r2SCAN predicts that a (201̄)-oriented surface of Cr₂VS₄ [C2/m, monoclinic] (S-terminated, with Cr beneath) has a mean in-plane tensile surface stress of 0.8 N/m.

r2SCAN+rVV10 predicts that a (001)-oriented surface of C₇H₃AgN₂O₆ [P2₁/c, monoclinic] (O-terminated, with Ag beneath) has a mean in-plane tensile surface stress of -0.2 N/m.